Calculated properties

monoclinic SrRuO4F in C2/m by r²SCAN → mean spins with what they induce (Ru) 1 μB
tetragonal EuSi2 (europium disilicide) in I4_1/amd by r²SCAN+U → mean spins with what they induce (Eu) 6.99 μB
hexagonal VS2 (vanadium disulfide) in P6_3mc by r²SCAN → mean spins with what they induce (V) 1 μB
Na2TlMnF8 in C2/m by r²SCAN+U → mean spins with what they induce (Mn) 4 μB
hexagonal CsV3F9 in P6/mmm by r²SCAN → mean spins with what they induce (V) 2.33 μB
Fr2LiGdBr6 in Fm-3m by r²SCAN+rVV10 → mean spins with what they induce (Gd) 7 μB
trigonal EuCd(OH)2Cl2 in P3m1 by r²SCAN+U → mean spins with what they induce (Eu) 6.99 μB
cubic LiTiCoH6 in F-43m by r²SCAN → mean spins with what they induce (Ti) 1.36 μB, mean spins with what they induce (Co) 0.62 μB
tetragonal TaCoRu2 in P4/mmm by r²SCAN → mean spins with what they induce (Co) 1.32 μB
monoclinic CaTiF5 in P2_1/c by r²SCAN+U → mean spins with what they induce (Ti) 1 μB
monoclinic Li2MgIrO4 in P2/m by r²SCAN → mean spins with what they induce (Ir) 0.99 μB
cubic V6PtSn in Pm-3 by r²SCAN (remark: With all its spins parallel, the crystal lies 13 meV per spin above this order in r2SCAN, which is far less than in the model. So its spins don't follow the model, and none of these values can be relied on) → mean spins with what they induce (V) 1.16 μB
Ag2MgCoF6 in P21/c by r²SCAN+U → mean spins with what they induce (Co) 3 μB
tetragonal TiVIn2 in P4/mmm by r²SCAN → mean spins with what they induce (V) 2.23 μB
trigonal Rb3Li2HgF8 in P-3m1 by r²SCAN → mean spins with what they induce (Hg) 0.68 μB
Al3CrS6 in R3 by r²SCAN → mean spins with what they induce (Cr) 3 μB
VCrCo2 in P4/mmm by r²SCAN → mean spins with what they induce (Cr) 2.26 μB, mean spins with what they induce (Co) 1.28 μB
rhombohedral Sc4CoNi2Rh in R-3m by r²SCAN → mean spins with what they induce (Co) 1.67 μB
CaCrO(AsO4) in C2/c by r²SCAN+U → mean spins with what they induce (Cr) 3 μB
monoclinic NaCo2(SeO4)2(OH)·H2O in Cm by r²SCAN+U → mean spins with what they induce (Co) 3 μB
monoclinic CaNbF6 in C2/m by r²SCAN → mean spins with what they induce (Nb) 1 μB
CuU3O10 in P-1 by r²SCAN+U → mean spins with what they induce (Cu) 1 μB
tetragonal NbVIr2 in P4/mmm by r²SCAN (remark: With all its spins parallel, the crystal lies 9.3 meV per spin above this order in r2SCAN, which is far more than in the model. So its spins don't follow the model, and none of these values can be relied on) → mean spins with what they induce (V) 0.89 μB
tetragonal KLiFe2P2 in P4mm by r²SCAN → mean spins with what they induce (Fe) 2.73 μB
orthorhombic MgFeCrO4 in Imma by r²SCAN → mean spins with what they induce (Fe) 4.9 μB, mean spins with what they induce (Cr) 2.92 μB
tetragonal CdMoSbO6 in P4_2nm by r²SCAN+U → mean spins with what they induce (Mo) 1 μB
YTi2O5 in Pmmn by r²SCAN → mean spins with what they induce (Ti) 0.50 μB
trigonal BaRh2O6 in P-31m by r²SCAN (remark: With all its spins parallel, the crystal lies 42 meV per spin above this order in r2SCAN, which is far less than in the model. So its spins don't follow the model, and none of these values can be relied on) → mean spins with what they induce (Rh) 0.65 μB
Cd5MnBr12 in C2/m by r²SCAN+U+rVV10 → mean spins with what they induce (Mn) 5 μB
tetragonal RbMnP in P4/nmm by r²SCAN → mean spins with what they induce (Mn) 4.55 μB
tetragonal La5AuGe2 in I4/mcm by r²SCAN → mean spins with what they induce (Ge) 0.02 μB
monoclinic La8CoZn2 in C2/m by r²SCAN → mean spins with what they induce (Co) 0.93 μB